Computed values

Calculations on amorphous 77.9TiO₂-16.3Ta₂O₅-5.8PbO (mol%) with r2SCAN+rVV10 (remark: a learned potential made the glass) yield a harmonic heat capacity (500 K) of 0.537 J/(g K) and a harmonic heat capacity (600 K) of 0.557 J/(g K).